Calculated properties

rhombohedral RhPt4 (R-3m, no. 166), (10-11) facet, 9.5 Å thick layer by DFT-r2SCAN => surface formation energy 2.1 J m⁻²
Zr3Ir2RhGa3 (P-62m), (10-10) surface, 12.4 Å film by DFT-HSE06 (remark: doubtful: it includes the strain energy of another functional's geometry) => surface formation energy 2.2 J m⁻²
YNb2O6 (C2/m), (010) surface, 7.6 Å film by DFT-PBEsol => surface formation energy 0.8 J m⁻²
cubic TaW2Mo (F-43m, no. 216), (110) facet, 9.0 Å thick layer by rev-vdW-DF2 (remark: doubtful: it includes the strain energy of another functional's geometry) => surface formation energy 3.3 J m⁻²
tetragonal Pt3Cu2 (P4/m, no. 83), (110) facet, 17.2 Å thick layer by DFT-HSE06 (remark: doubtful: it includes the strain energy of another functional's geometry) => surface formation energy 1.9 J m⁻²
tetragonal Zr2ZnIn (P4/mmm, no. 123), (110) facet, 6.4 Å thick layer by DFT (LDA) (remark: doubtful: it includes the strain energy of another functional's geometry) => surface formation energy 1.8 J m⁻²
SrMgGaGe2 (I-4m2), (100) surface, 6.5 Å film by DFT-r2SCAN (remark: doubtful: it includes the strain energy of another functional's geometry) => surface formation energy 0.8 J m⁻²
Ca3Ir2Ge4 (C2/m), (010) surface, 8.6 Å film by DFT-HSE06 (remark: doubtful: it includes the strain energy of another functional's geometry) => surface formation energy 1.0 J m⁻²
orthorhombic Mg8Au3Sn2 (Cmmm, no. 65), (010) facet, 13.7 Å thick layer by mBEEF (remark: doubtful: it includes the strain energy of another functional's geometry) => surface formation energy 0.8 J m⁻²
NbIrB3 (Cmcm), (001) surface, 4.7 Å film by PET-MAD-S 1.6 (machine-learned potential) => surface formation energy 2.5 J m⁻²
Y2CuSe (Cmcm), (100) surface, 15.4 Å film by DFT-PBEsol => surface formation energy 1.3 J m⁻²
tetragonal Ti5CN4 (I4/mmm, no. 139), (110) facet, 8.4 Å thick layer by PET-OMAD-S (machine-learned potential) => surface formation energy 1.5 J m⁻²
monoclinic CdSbP (C2, no. 5), (100) facet, 6.6 Å thick layer by r²SCAN+SOC (remark: doubtful: it includes the strain energy of another functional's geometry) => surface formation energy 0.6 J m⁻²
tetragonal Ag2In2Sn (P4/mbm, no. 127), (100) facet, 16.4 Å thick layer by MACE-MPA-0 (machine-learned potential) (remark: doubtful: the cells may differ in a second way, such as a distortion that only some of them made, so their differences needn't come from the stated change) => surface formation energy 0.5 J m⁻²
YTi6Sn4 (R-3m), (10-11) surface, 9.6 Å film by PET-OMat-S (machine-learned potential) => surface formation energy 1.5 J m⁻²
TiV2 (I4/mmm), (110) surface, 8.6 Å film by DFT-HSE06 (remark: doubtful: it includes the strain energy of another functional's geometry) => surface formation energy 2.4 J m⁻²